First-principles data

| formula | symmetry | case | method | remark | result |
|---|---|---|---|---|---|
| bare Ir(111) | - | O atom (bonded to C) of intact adsorbed CO, coverage 0.98 per nm² | PBEsol ΔSCF on r2SCAN+rVV10 geometries | not checked against measurements | BE(O 1s) + Φ(adsorbate-free surface) − BE(O 1s, O bonded to C in CO gas) -4.99 eV |
| diamond-cubic Ge | - | substitutional Cr dopant (Cr(Ge)), in its lowest form at each charge | r2SCAN | - | lowest of the three principal elastic dipole components, charge -2, Fermi level pinned to the VBM (positive = lattice dilation) -0.6 eV; middle principal elastic dipole moment at charge -2, Fermi level at VBM (sign convention: positive expands the crystal) 5.2 eV; P_max(q = -2, EF = E_VBM), largest eigenvalue of the elastic dipole tensor (positive = expansion) 5.2 eV |
| Al3Li | Pm-3m | antisite disorder, long-range order parameter 0.00, where 1 is ordered and 0 random | PBEsol | - | d_min(Li–Li) 2.75 Å; shortest Li–Al distance 2.74 Å; d_min(Al–Al) 2.76 Å |
| rutile SnO2 | P4_2/mnm | As atom occupying a Sn lattice site (As(Sn)), charge +1, no free-carrier scattering, averaged over directions | r2SCAN + T-matrix and Boltzmann transport | this method missed its lab check on dopants that give free carriers; the defect's scattering is probably a little low | critical defect concentration for a 10% drop in κL at 300 K 6.3e+19 per cm³ |
| second transition state in the aqueous cleavage of the Zn-O bond of Zn(OH)(H2O)2-OSn(OH)3 (a cluster model of an oxide of In, Ga, Zn or Sn, such as IGZO or ITO) by H3PO4 | - | 3 further explicit waters, etchant at 1 mol/L, a path on which the metal first binds the new group; at this point: Zn-O breaks | B3LYP-D4/C-PCM | - | distance between the central Zn and the leaving O 2.955 Å; magnitude of the unstable-mode frequency 72 1/cm |
| β-Si3N4 | - | Re atom occupying a Si lattice site (Re(Si)), in its lowest form at each charge | DD-r2SCAN | not checked against measurements | (0/+) thermodynamic transition level above the valence band edge 2.75 eV; rate of change with pressure of ET − EV for the (+1/0) level 4 meV/GPa; pressure dependence of the (+1/0) level depth below EC, d(EC − ET)/dP 10 meV/GPa |
| dissociation of adsorbed CO into C* and O* on Mo(321) | - | - | harmonic transition-state theory on r2SCAN+rVV10//rev-vdW-DF2 | the same calculation in rev-vdW-DF2 missed its lab check on barriers | log10(kf/s⁻¹) at 200 °C 6.8; log10(kf/s⁻¹) at 300 °C 7.8; log10(kf/s⁻¹) at 400 °C 8.5; log10(k_rev/s⁻¹) at 300 °C, per site at unit coverages -4.8; base-10 logarithm of the reactive sticking coefficient at 300 °C 0.0 |
| electron-attachment-induced cleavage of vapor-phase OBr2 into neutral BrO and the atomic bromine anion | - | - | B2GP-PLYP-D3(BJ)//ωB97X-D3(BJ) | not checked against measurements | thermochemical threshold at 0 K -1.92 eV |